Computed values

## 4H-SiC (space group P63mc), Cl on C's site next to a vacancy of Si, 4H polytype, charge 0, spin 1/2, on the hexagonal site of C and the quasi-cubic site of Si, about C1 symmetry, nucleus: C with 3 Si at 1.83 to 1.84 Å, with the most spin
HSE06 results
smallest-magnitude principal component of the carbon-13 HFC tensor: 43.1 MHz
intermediate-magnitude principal value of the ¹³C hyperfine tensor: 43.4 MHz
largest-magnitude principal value of the ¹³C hyperfine tensor: 211 MHz
core spin-polarisation contribution to the ¹³C Fermi contact term: -64.2 MHz

## C (space group Fd-3m), vacancy of C next to a vacancy of C, charge +1, spin 1/2, about Cs symmetry, nucleus: C with 3 C at 1.49 to 1.51 Å, 3.1 Å from the atom with the most spin
HSE06 results
remark: may be spin-contaminated
smallest-magnitude principal component of the carbon-13 HFC tensor: -40.7 MHz
intermediate-magnitude principal value of the ¹³C hyperfine tensor: -41.8 MHz
largest-magnitude principal value of the ¹³C hyperfine tensor: -114 MHz
core spin-polarisation contribution to the ¹³C Fermi contact term: 28.8 MHz